compound	system	theory	result
the reaction CH3CH2OH* → CH2CH2OH* + H* on Ir(111) precovered with 11.6 F per nm²	1.03 nm² cell	rev-vdW-DF2	C-H separation at the saddle point for the dissociating bond 1.61 Å; TS imaginary mode frequency with a frozen slab (absolute value) 777 cm^-1; q_Bader(ads) at the TS 0.41 e; E_ZPE(TS) − E_ZPE(IS) -0.11 eV
CH3CHNCH3* → CH3CNCH3* + H* on Ru(10-11)	-	rev-vdW-DF2	C-H separation at the saddle point for the dissociating bond 1.48 Å; TS imaginary mode frequency with a frozen slab (absolute value) 652 cm^-1; q_Bader(ads) at the TS -0.51 e; E_ZPE(TS) − E_ZPE(IS) -0.07 eV
the reaction CH2CH* + O* → CH2C* + OH* on Rh(111)	-	rev-vdW-DF2	C-H separation at the saddle point for the dissociating bond 1.40 Å; H···O distance in the TS geometry (bond making) 1.33 Å; TS imaginary mode frequency with a frozen slab (absolute value) 1617 cm^-1; q_Bader(ads) at the TS -0.85 e; E_ZPE(TS) − E_ZPE(IS) -0.14 eV
the reaction Mo(CH2CHCH2)Cp(CO)2* → Mo(cyclo[CCHCHCHCH])(CH2CHCH2)(CO)2* + H* on Mo(110) precovered with 1.7 CH2CHCH2 per nm²	1.75 nm² cell	rev-vdW-DF2	C-H separation at the saddle point for the dissociating bond 1.44 Å; TS imaginary mode frequency with a frozen slab (absolute value) 849 cm^-1; q_Bader(ads) at the TS -3.27 e; E_ZPE(TS) − E_ZPE(IS) -0.18 eV